We ran r2SCAN meta-GGA on the (102) surface of ZrRhSi2 [Pnma, orthorhombic] and found that its surface energy γ is 1.7 J m-2.
When ErAgTe2 [P-42_1m, tetragonal] is calculated with HSE06 hybrid DFT (remark: 4f levels left out), the calculated bandgap energy is 1.4 eV.
Experimentally, Sr2NiWO6 (tetragonal double perovskite, I4/m) has a density of 6.97 g/cm³ (powder, nanostructure, 292 K, X-ray density, nanocrystalline, 49 nm crystallites, XRD Rietveld refinement). We ran r2SCAN+U on Sr2NiWO6 [I4/m, tetragonal] and found that its mass density is 6.94 g/cc and its formation energy with respect to competing phases is -33 meV atom⁻¹.
We ran r2SCAN+rVV10 on a neutral Te vacancy (V_Te) in MgZn2Te3 [Cc, monoclinic] (in the tellurium-rich limit) and found that its E_form is 3.5 eV.
We ran r2SCAN+rVV10 on the (010) surface of Ga3SbTe3 [Cm, monoclinic] and found that its ionization potential (IP) is 5.0 eV.
When the (11-20) surface of MgHfO3 [R3c, rhombohedral] is calculated with r2SCAN meta-GGA, the E_ads(H) on an anion is 0.79 eV.
We ran r2SCAN meta-GGA on Y2AlSe [Cmcm, orthorhombic] and found that its formation enthalpy is -1.3 eV atom⁻¹.
When a neutral Zn vacancy (V_Zn) in SrZn2As2 [P-3m1, trigonal] is calculated with r2SCAN meta-GGA, the change in net spin moment caused by a single vacancy is 0.00 μB.
When ScNbNi2Sn2 [R3m] is calculated with DD-RSH-CAM with spin-orbit coupling, the calculated E_g^dir − E_g (DD-RSH-CAM) is 0.61 eV.
When Pd4Al [P2_13, cubic] is calculated with r2SCAN+rVV10, the crystal elongation from the Wulff construction is 1, the flatness of the Wulff polyhedron is 1, the Wulff-shape surface energy Σγ_hkl A_hkl/ΣA_hkl is 1.97 J m-2, the formation energy ΔE_f for a 5 nm crystallite is -0.296 eV atom⁻¹ and the sphericity of the Wulff shape is 0.99.
When YCu16In7Al8Se16S16 [P1, triclinic] is calculated with r2SCANh, the formation enthalpy is -0.8 eV atom⁻¹.
When Sr16Y7Bi8TiO48 [P1, triclinic] is calculated with r2SCANh, the calculated bandgap energy is 1.0 eV.
When the (041) surface of YPdGa2 [Cmcm] is calculated with r2SCAN+rVV10, the electron work function is 3.9 eV.
When Ca5Pb2SnBr16 [Cm] is calculated with HSEsol, the electronic contribution to the dielectric constant is 3.38, the wavenumber of the lowest optical phonon at the Γ point is 21 cm^-1 and the frequency of the highest optical mode at the Γ point (LO–TO splitting included) is 244 cm^-1.
When Ga2TeS2 [I4_1md, tetragonal] is calculated with HSE06 hybrid DFT, the calculated smallest valence-to-conduction band separation at the same k-point is 3.14 eV and the calculated band gap including spin-orbit coupling is 2.87 eV.
We ran r2SCAN meta-GGA on B2 NiSi [Pm-3m] and found that its root mean square Fermi velocity is 8.29 10⁵ m/s, its plasma energy along the a direction is 5.91 eV, its ω_p (E ∥ b) is 5.91 eV and its c-axis plasma frequency is 5.91 eV.
When the (100) surface of HfNb5C4 [C2/m, monoclinic] is calculated with r2SCAN meta-GGA, the surface energy γ is 2.3 J m-2.
We ran HSE06 hybrid DFT on GeAs4Se7 [P-3m1, trigonal] and found that its calculated smallest valence-to-conduction band separation at the same k-point is 0.55 eV and its calculated band gap including spin-orbit coupling is 0.47 eV.
We ran r2SCANh on MnGeN2 [Pna21] and found that its net magnetization is 0.0 μ_B/atom.
When CdAl4As4S [R3m, rhombohedral] is calculated with DD-r2SCANH with spin-orbit coupling, the calculated bandgap energy is 2.5 eV.
We ran DD-RSH-CAM on ordered Sc0.25Al0.75N [Cm, monoclinic] and found that its calculated E_g^dir − E_g (DD-RSH-CAM) is 0.05 eV.
We ran HSE06 hybrid DFT on SrCaSmBiO6 [Pc, monoclinic] (remark: 4f levels left out) and found that its calculated bandgap energy is 4.0 eV.
We ran r2SCAN meta-GGA on the (20-21) surface of Ta3GeC2 [P6_3/mmc, hexagonal] and found that its surface energy γ is 1.9 J m-2.
When the (103) surface of AcPd2Al5 [Immm] is calculated with the study of adsorption in HSE06 (starting from r2SCAN's structures), the HSE06 ΔE_ads(Cl) is -1.911 eV.